Formula & System & Theory & Remark & Result \\
\hline
F-covered SiO$_2$(0001) (α-quartz, 9.7 F/nm²) & etch step (*O)SiF3 + HF(g) + HF(g) → *OH + HF(g) + SiF4(g) (HF breaking the last Si-O back bond, with a second HF as the proton's relay; once the site has reacted with 1 HF), simulation box with 1.44 nm² in-plane area & rev-vdW-DF2//r²SCAN+rVV10 & not checked against measurements & energy of the separated products relative to the separated reactants -0.19 eV; reaction energy from separated reactants to adsorbed products -0.93 eV; total desorption energy of the two gaseous products 0.74 eV \\
clean (110) surface of molybdenum & reaction MoOCl4 → MoCl4* + O* at a full inhibitor layer of butanethiol (bound by BuSH → C4H9S* + ½ H2; 5.9 per nm²), 1.54 nm² of surface per supercell & r²SCAN+rVV10 & not checked against measurements; the inhibitors move aside, over an unknown barrier & ΔE$_{rxn}$ (separated reactants → adsorbed products) -2.14 eV \\
cyclo[CH(SiH$_2$)CHCHCHCH]* → cyclo[CH(SiH)CHCHCHCH]* + H* on Co/Si-terminated CoSi$_2$(110) & - & RPBE//rev-vdW-DF2 & not checked against measurements & energy of reaction with all species adsorbed separately 0.35 eV \\
the reaction TiF* → Ti* + F* on Al-terminated Al3Ti(110) & - & r²SCAN+rVV10//rev-vdW-DF2 & this method puts whole depositions too far uphill & energy of reaction with all species adsorbed separately 0.92 eV \\
surface reaction SiHOC(CF$_3$)(CHC(CF$_3$)(O))(ads) → hfac(ads) + SiH(ads) on Ir(111) & hfac: hexafluoroacetylacetonate & rev-vdW-DF2 & not checked against measurements & energy of reaction with all species adsorbed separately 0.31 eV \\
2×1-reconstructed Si(001), otherwise H-terminated & reaction AsH2* + H* → AsH* + H2(g) (elimination from an adsorbed fragment; the group's H leaves with the other site's H, and its As atom bonds to that site) at the two atoms of one dimer (Si-AsH2 and Si-H), slab model with a 2.36 nm² lateral cell & HSE06-D3(BJ)//r²SCAN+rVV10 & not checked against measurements & reaction energy to the separated products 1.00 eV; reaction energy with products still adsorbed 0.91 eV; desorption energy of the gas-phase product 0.09 eV \\
SiH$_4$* → SiH$_3$* + H* on the Sc/Si-terminated ScSi(010) surface (lattice constants c < a < b) & - & r²SCAN+rVV10//rev-vdW-DF2 & not checked against measurements & energy of reaction with all species adsorbed separately -0.27 eV \\
the reaction CH3CH2CHC* → CH3CHCHC* + H* on Ni/Si-terminated NiSi(010) (axes b < a < c) & - & RPBE//rev-vdW-DF2 & not checked against measurements & energy of reaction with all species adsorbed separately -0.03 eV \\
elementary step CH$_3$C(C)CCH$_3$* + O* → CH$_3$C(C)CCH$_2$* + OH* on Ru(0001) & - & optB88-vdW//rev-vdW-DF2 & not checked against measurements & energy of reaction with all species adsorbed separately 0.43 eV \\
reaction step RhF$_6$* + Al(CH$_3$CH(CH$_2$)CH$_3$)2* → RhF$_5$* + Al(CH$_3$CH(CH$_2$)CH$_3$)2F* on RhAl(110) with both Al and Rh in the terminating layer & - & optB88-vdW//rev-vdW-DF2 & this method puts whole depositions too far uphill & energy of reaction with all species adsorbed separately -4.08 eV \\
a-Al$_2$O$_3$ slab with 7.2 surface OH per nm² & reaction OH* + PhPO3H2 → C6H6O3P* + H2O (PhPO3H2 = phenylphosphonic acid), 1.11 nm² of surface per supercell & HSE06-D3(BJ)//r²SCAN+rVV10 & not checked against measurements; one patch of a glass that a learned potential made; the slab has a lower form & ΔE$_{rxn}$ (separated reactants → adsorbed products) -2.38 eV; energy of the separated products relative to the separated reactants -1.39 eV; E$_{des}$ of the gaseous product 1.00 eV \\
the reaction SiHOH* → SiOH* + H* on W(110) & - & RPBE//rev-vdW-DF2 & not checked against measurements & energy of reaction with all species adsorbed separately -0.41 eV \\
the reaction tmeda* → CH3N(CH2)CH2CH2N(CH3)CH3* + H* on Al/Ni-terminated NiAl(110) & tmeda: tetramethylethylenediamine & optB88-vdW//rev-vdW-DF2 & not checked against measurements & energy of reaction with all species adsorbed separately 0.51 eV \\
reaction cyclo[CH2CH2CH2CH2CH]* → cyclo[CH2CH2CH2CHCH]* + H* on Al-terminated γ-TiAl(110) & - & rev-vdW-DF2 & not checked against measurements & energy of reaction with all species adsorbed separately -0.14 eV \\
the reaction IrCl3* + SiH3* → IrCl2* + SiH3Cl* on Si-terminated IrSi(011) (axes b < a < c) & - & RPBE//rev-vdW-DF2 & this method puts whole depositions too far uphill; a bond is so stretched that an adsorbate may be little more than its pieces & energy of reaction with all species adsorbed separately 0.50 eV \\
the reaction BF2* → BF* + F* on Rh(211) & - & rev-vdW-DF2 & not checked against measurements & energy of reaction with all species adsorbed separately -0.08 eV \\
bare TiN(100) & reaction WOCl4 → WOCl3* + Cl*, 1.16 nm² cell & r²SCAN+rVV10 & not checked against measurements & ΔE$_{rxn}$ (separated reactants → adsorbed products) -5.16 eV \\
elementary step CH$_3$O* + * → HCHO* + H* on TaSi$_2$(10$\bar{1}$2) with Si termination & - & RPBE//rev-vdW-DF2 & not checked against measurements; the surface itself rearranges & energy of reaction with all species adsorbed separately 0.46 eV \\
decomposition of adsorbed cyclo[CH$_2$CH$_2$CH$_2$CH$_2$CH$_2$CH] to adsorbed cyclo[CH$_2$CH$_2$CH$_2$CH$_2$CHCH] and adsorbed H on Si-terminated tetragonal WSi$_2$(112) & - & r²SCAN+rVV10//rev-vdW-DF2 & not checked against measurements & energy of reaction with all species adsorbed separately 0.13 eV \\
SrTiO$_3$ with an amorphous structure & reaction Ti-O + H2O → Ti-OH + H-O of one molecule with one Ti-O bond, for one 1.8 Å Ti–O bond chosen for a low-energy transition state, attacked Ti bonded to 5 O, leaving O bonded to 1 Ti and 3 Sr at 94°, 105° and 156° to that bond & r²SCAN+rVV10 & this method missed its lab check on reaction energies; a learned potential made the glass; other bonds change too; the search is unsure in glasses with a metal; the molecule splits at another bond first; the attacked bond doesn't fully break & Δ$_r$E relative to the infinitely separated molecule and glass, negative if exoergic -1.02 eV \\
hydrogen loss from adsorbed CH$_3$NH$_2$ (CH$_3$NH$_2$* → CH$_3$NH* + H*) on the Si/Ti-terminated C54-TiSi$_2$(131) slab with bulk axes a < b < c & - & rev-vdW-DF2 & not checked against measurements & energy of reaction with all species adsorbed separately 0.11 eV \\
reaction chain-C6* → 2 CCC* on Al/Co-terminated CoAl(110) & chain-C6: a chain of bare carbon atoms & RPBE//rev-vdW-DF2 & not checked against measurements; the program warned about an electronic state & energy of reaction with all species adsorbed separately 0.22 eV \\
the reaction NiCl* + H* → Ni* + HCl* on Ni-terminated δ-Ni2Si(100) (axes b < a < c) & - & optB88-vdW//rev-vdW-DF2 & this method puts whole depositions too far uphill & energy of reaction with all species adsorbed separately 1.09 eV \\
β-Si$_3$N$_4$(0001) with 6.0 OH/nm² and 6.0 NH/nm² & reaction O-H* + RuO4 → O-RuO3(OH)*, 1.50 nm² of surface per supercell & optB88-vdW//r²SCAN+rVV10 & not checked against measurements; the slab has a lower form & ΔE$_{rxn}$ (separated reactants → adsorbed products, surface annealed) 0.46 eV \\